Simulation summary

Compound  Symmetry  Case  Functional  Result
ScAu4Zn2Al  R-3m, rhombohedral  v_{Sc}^0, 32-atom cell  DFT (PBEsol)  density of states within about 0.4 eV of the Fermi level 0.350 states/eV per atom
Ca5MnSe6  C2/m  neutral Mn interstitial, 36-atom cell  DFT-LDA  net spin moment of the cell 18 μB; largest spin moment on one atom 4.661 μB
TaPt3Se6Te2  P3m1, trigonal  Te_{Pt}^0 (site 3 of 3), 36-atom cell  r2SCAN+rVV10  density of states within about 0.4 eV of the Fermi level 0.357 states/eV per atom
SnGeSi7C3  Cm, monoclinic  -  vdW-DF2  density of states within about 0.4 eV of the Fermi level 0.162 states/eV per atom